{"formula": "gas-phase dissociative electron attachment e⁻ + Nb(NEt2)2 → Nb(NEt2) + NEt2⁻", "xc": "PBE0-D3(BJ)//ωB97X-D3(BJ)", "remark": "not checked against measurements", "thermochemical threshold at 0 K [eV]": 2.97}